Compound	Space group	Case	Method	Remark	Isotropic hf interaction constant a of ⁶⁹Ga [MHz]	Dipolar hyperfine coupling T(⁶⁹Ga) (A∥ = A$_{iso}$ + 2T) [MHz]
wurtzite GaN	P6$_3$mc, no. 186	nearest-neighbor $\mathrm{Be_{Ga}}$–$\mathrm{Fe_{Ga}}$ pair, charge -1, spin 5/2, about C1 symmetry, nucleus: Ga with 4 N at 1.93 to 1.96 Å, 3.22 Å from the atom with the most spin	DD-PBE0 on HSE06 geometries	the isotropic part lacks core polarization	7.86	0.97